Calculated properties

bixbyite In$_{2}$O$_{3}$, defect pair of a N-for-O substitution and a Mg-for-In substitution, charge +2, spin 1, on the In site with 6 O at a mean 2.19 Å, about C1 symmetry, nucleus: In with 5 O at 2.09 to 2.19 Å and 1 N at 2.55 Å, 2.55 Å from the atom with the most spin | DD-PBE0 on HSE06 geometries | quadrupole coupling eQVzz/h of ¹¹⁵In: 282 MHz | net spin on the atom (in its Voronoi cell): 0.017 electrons
wurtzite GaN, defect pair of a Mn-for-Ga substitution and an In-for-Ga substitution, charge +2, spin 1, about C1 symmetry, nucleus: In with 4 N at 2.08 to 2.18 Å, part of the defect, 3.25 Å from the atom with the most spin | HSE06 hybrid DFT | quadrupole coupling eQVzz/h of ¹¹⁵In: 220 MHz | field-gradient asymmetry η: 0.19 | net spin on the atom (in its Voronoi cell): 0.008 electrons | net s spin on the atom (in its PAW sphere): 0.004 electrons | net p spin on the atom (in its PAW sphere): 0.007 electrons
InGaZnO$_{4}$ (space group No. 10), defect pair of a Li-for-Zn substitution and antisite Ga on the Zn sublattice, Ga and Zn ordered in rows, charge +1, spin 1/2, about C1 symmetry, nucleus: In with 6 O at 2.15 to 2.26 Å, 3.11 Å from the atom with the most spin | HSE06 hybrid DFT | quadrupole coupling eQVzz/h of ¹¹⁵In: 206 MHz | field-gradient asymmetry η: 0.54 | net spin on the atom (in its Voronoi cell): -0.003 electrons | net s spin on the atom (in its PAW sphere): -0.001 electrons | net p spin on the atom (in its PAW sphere): -0.002 electrons
monoclinic HfO$_{2}$ (space group No. 14), defect pair of interstitial H and an In-for-Hf substitution, charge +1, spin 1/2, about C1 symmetry, nucleus: In with 6 O at 2.07 to 2.33 Å, part of the defect, 2.51 Å from the atom with the most spin | DD-PBE0 on HSE06 geometries | quadrupole coupling eQVzz/h of ¹¹⁵In: 142 MHz | net spin on the atom (in its Voronoi cell): 0.001 electrons